Al4CuPt (C2/m)
functional: DFT (r2SCAN)
remark: doubtful
electronic DOS in a window of about ±0.4 eV centered on the Fermi energy: 0.306 states/eV per atom

S8TaZr3 (R-3m)
functional: DFT (LDA)
electronic DOS in a window of about ±0.4 eV centered on the Fermi energy: 0.312 states/eV per atom